BaSrIrCu (space group R3m) was studied in r²SCAN+rVV10 (remark: metallic, and in good metals electrons carry most of the heat), where its bulk-to-shear modulus ratio equals 2.64, its v_l equals 2.63 km/s, its v_t equals 1.32 km/s, its mean sound velocity v_m equals 1.48 km/s, its T_D equals 138 K and its amorphous limit of the lattice thermal conductivity equals 0.29 W/m-K. Within DFT-r2SCAN, CrFe4Pd (space group F-43m, #216) (remark: metallic, and in good metals electrons carry most of the heat) is found to have a bulk-to-shear modulus ratio of 1.64, a v_l of 5.71 km/s, a v_t of 3.32 km/s, a mean sound velocity v_m of 3.68 km/s, a T_D of 466 K and an amorphous limit of the lattice thermal conductivity of 1.2 W/m-K. Within DFT-r2SCAN, La2Y7 (space group P-31m) (remark: metallic, and in good metals electrons carry most of the heat) is found to have a bulk-to-shear modulus ratio of 1.61, a v_l of 3.59 km/s, a v_t of 2.10 km/s, a mean sound velocity v_m of 2.32 km/s, a T_D of 212 K and an amorphous limit of the lattice thermal conductivity of 0.41 W/m-K. Sc4Rh5Zn (space group P4/mmm) was studied in DFT-r2SCAN (remark: metallic, and in good metals electrons carry most of the heat), where its bulk-to-shear modulus ratio equals 2.25, its v_l equals 5.61 km/s, its v_t equals 2.96 km/s, its mean sound velocity v_m equals 3.31 km/s, its T_D equals 393 K and its amorphous limit of the lattice thermal conductivity equals 1.0 W/m-K.